Simulation summary

| Formula | Case | Functional | Remark | Shortest Zr–F distance [Å] | Zr–O separation [Å] |
|---|---|---|---|---|---|
| gaseous ZrF4(OH2)⁺ | doublet, in loosely held pieces, cation of: aquatetrafluorozirconium | ωB97X-D3(BJ) | DFT may falsely share the charge between the ion's pieces | 1.864 | 4.404 |
| gaseous ZrF4(OH2)⁻ | doublet, in loosely held pieces, anion of: aquatetrafluorozirconium | ωB97X-D3(BJ) | - | 1.976 | 3.914 |